First-principles data

Calculations on α-quartz SiO2(10-10) with 7.6 vicinal silanols per nm², after adsorbing 0.8 HF per nm² (lateral cell area of 1.31 nm²) with r2SCAN+rVV10 (remark: from a provisional projection) yield a back-bond strength as mean ICOHP before modification, Si–O bonds that stay intact at surface Si bonding to 1 added F of -9.12 eV and a mean ICOHP of the intact Si–O back bonds after modification, for surface Si bonded to 1 added F of -9.32 eV.
With r2SCAN+rVV10, we obtain for tetragonal SrTiO₃(001) with a TiO₂ top layer, originally bare, after O-to-F substitution of 2.5 O per nm² at 2 F per replaced O (lateral cell area of 1.21 nm²) (remark: from a provisional projection) a back-bond strength as mean ICOHP before modification, Sr–O bonds that stay intact at surface Sr bonding to 1 added F of -0.58 eV and a mean ICOHP of the intact Sr–O back bonds after modification, for surface Sr bonded to 1 added F of -0.55 eV.
With r2SCAN+rVV10, we obtain for hydroxylated bixbyite Y2O3(111), with 3.1 bridging OH per nm², after replacing 3.1 OH per nm² by Br (1.94 nm² cell) (remark: from a provisional projection) a back-bond strength as mean ICOHP before modification, Y–O bonds that stay intact at surface Y bonding to 1 added Br of -3.65 eV and a mean ICOHP of the intact Y–O back bonds after modification, for surface Y bonded to 1 added Br of -3.71 eV.
With r2SCAN+rVV10, we obtain for initially bare rutile SnO2(110), after replacing 1.6 O per nm² by S (1.29 nm² cell) (remark: from a provisional projection; sensitive to the slab's thickness) a back-bond strength as mean ICOHP before modification, Sn–O bonds that stay intact at surface Sn bonding to 1 added S of -4.31 eV and a mean ICOHP of the intact Sn–O back bonds after modification, for surface Sn bonded to 1 added S of -4.27 eV.